Computed values

Calculations on Na3ScCl6 in P21/c with HSE06 yield a magnetic moment of 0.00 μB/atom.
With r2SCAN+rVV10, we obtain for ZnBeS2 in P3m1 a magnetic moment of 0.00 μB/atom.